Computed values

1. CsCr2Se4 in P2/m: r²SCAN+DMFT at 600 K with a fixed double counting, paramagnetic, with an assumed rate for phonons (remark: sensitive to the assumed scattering) Seebeck coefficient S at T = 600 K from dynamical mean-field theory -32.7 uV/K